Simulation summary

A Ga atom (with a share of the trapped electrons; neighbours O at 1.94, 2.00, 2.01 and 2.25 Å; nearest metal Ga at 3.10 Å; 1.8 Å from the defect) at an O vacancy (charge 0; the missing O was bonded to 1 In, 1 Ga and 1 Zn; nearest metals Ga at 1.8 Å, In at 2.1 Å, Zn at 2.4 Å, Ga at 2.8 Å and Ga at 3.2 Å) in a-InGaZnO4 was studied in r2SCAN (remark: a learned potential made the glass; it may ionize in a larger cell), where its gain of s electrons in the atom's sphere (relative to the same atom without the defect) equals 0.14.